Simulation summary

Crystal	Case	Method	Remark	Harmonic vibrational frequency (intensity-weighted average) [1/cm]	ω_harm (D in place of H) [1/cm]
α-cristobalite SiO₂(101) with OSi(CH3)3 and OH surface densities of 2.4 and 2.4 nm⁻², respectively	band of the antisymmetric deformation of CH3 bonded to Si (10 modes per cell) at the reacting site after the step O-H* + SiMe3(NMe2) → O-SiMe3* + HNMe2, supercell cross-section 1.6 nm²	r2SCAN+rVV10	such values missed their lab check in r2SCAN+rVV10; one of several forms of this termination; the product may have lower forms	1444	1041